Crystal & Case & Functional & Remark & C_Q(¹⁷O) [MHz] \\
\hline
amorphous InGaZnO4 (cooled at 3 K/ps) & O atom (bonded to 1 In, 1 Ga and 1 Zn; 3.36 Å from the defect) at an O vacancy (charge 0; the missing O was bonded to 2 In and 1 Ga; nearest metals Ga at 1.5 Å, In at 1.8 Å, In at 2.4 Å, Zn at 3.2 Å and Zn at 3.2 Å) & HSE06 on r²SCAN geometries & such values missed their lab check; a learned potential made the glass & 5.30 \\